Task: estimate the ωB97X-D3(BJ) result for gaseous ZnMe(CH2SiMe3)⁺ (doublet, cation of: methyl(trimethylsilylmethyl)zinc).
Answer: Hirshfeld charge of the zinc atom 0.59 e, Hirshfeld fragment charge of the CH3 ligand -0.05 e, Hirshfeld charge on the trimethylsilylmethyl ligand 0.46 e, Hirshfeld spin density on Zn 0.10, methyl Hirshfeld spin population 0.13 and Hirshfeld spin population on the trimethylsilylmethyl ligand 0.78

Task: estimate the HSE06 result for Si-site vanadium in low quartz (silica) (charge -1, spin 1, about C2 symmetry, nucleus: Si with 4 O at 1.61 to 1.62 Å, 4.39 Å from the atom with the most spin, mean of 2 alike) (remark: the isotropic part lacks core polarization).
Answer: isotropic part of the ²⁹Si hyperfine tensor -0.17 MHz and anisotropic part b of the silicon-29 hyperfine interaction (where A∥ = a + 2b) -0.18 MHz